First-principles data

* diffusion of the interstitial H along the Σ5 (210)[001] symmetric tilt grain boundary in CsCl-type NiAl: PBEsol (remark: not checked against measurements) point-defect segregation energy from bulk NiAl (negative if exothermic) -0.66 eV